Computed values

bismuth trisulfide [Pccn] by CAM-B3LYP → calculated band gap 5.01 eV [lab value: Bi2S3 (orthorhombic, Pnma): band gap 1.25 eV]
HgRb2Cs2Sb2 [R-3m] by GGA-PBEsol (remark: without LO-TO splitting) → highest zone-center phonon frequency 188 cm⁻¹